Computed values

Calculations on Si₂Al₃ (R3̄m) with DFT (r2SCAN) yield a ρ_calc of 3.038 g/cc, an average nearest-neighbor distance ⟨dNN⟩ of 2.743 Å, a unit cell dimension a of 2.777 Å, a c-axis length of 33.66 Å and a ⟨dNN⟩ (Si site, 12-fold coordination) of 2.761 Å.

With DFT (PBEsol), we obtain for Zn2Sb (P63/mmc) a ρ_calc of 7.136 g/cc, an average nearest-neighbor distance ⟨dNN⟩ of 2.664 Å, a unit cell dimension a of 4.135 Å, a c-axis length of 7.938 Å and a ⟨dNN⟩ (Zn site, 7-fold coordination) of 2.737 Å.

With hybrid DFT (HSE06), we obtain for Sn₂Cd₂AsP₃ (C2) a ρ_calc of 4.996 g/cc, an average nearest-neighbor distance ⟨dNN⟩ of 2.546 Å, a unit cell dimension a of 13.12 Å, a b of 5.971 Å, a c-axis length of 6.000 Å and a lattice angle β of the conventional cell of 117.0 °.

With DFT (r2SCAN), we obtain for Sc2TiInO (P4/mmm) a ρ_calc of 5.337 g/cc, an average nearest-neighbor distance ⟨dNN⟩ of 2.332 Å, a unit cell dimension a of 4.517 Å, a c-axis length of 4.096 Å and a ⟨dNN⟩ (In site, 12-fold coordination) of 3.097 Å.

Calculations on VTlTe₃ (C222₁) with DFT (PBEsol) yield a ρ_calc of 7.611 g/cc, an average nearest-neighbor distance ⟨dNN⟩ of 2.736 Å, a unit cell dimension a of 7.322 Å, a b of 12.89 Å, a c-axis length of 5.902 Å and a ⟨dNN⟩ (Tl site, 12-fold coordination) of 3.660 Å.

Calculations on AgMgAsS4 (I-4) with DFT (r2SCAN) yield a ρ_calc of 3.516 g/cc, an average nearest-neighbor distance ⟨dNN⟩ of 2.283 Å, a unit cell dimension a of 5.540 Å, a c-axis length of 10.32 Å and a ⟨dNN⟩ (Mg site, 4-fold coordination) of 2.465 Å.

In the lab, ZrSrO3 (Pnma) shows a density of 5.48 g/cm³. Calculations on ZrSrO₃ (P6₃/mmc) with hybrid DFT (HSE06) yield a ρ_calc of 5.113 g/cc, an average nearest-neighbor distance ⟨dNN⟩ of 2.175 Å, a unit cell dimension a of 5.893 Å, a c-axis length of 14.70 Å and an average bond length from Sr to its 9 closest atoms of 2.877 Å.

Calculations on Ga₂CuPSe₂ (I4̄m2) with DFT (r2SCAN) yield a ρ_calc of 5.099 g/cc, an average nearest-neighbor distance ⟨dNN⟩ of 2.379 Å, a unit cell dimension a of 3.897 Å, a c-axis length of 16.81 Å and a ⟨dNN⟩ (Ga site, 4-fold coordination) of 2.403 Å.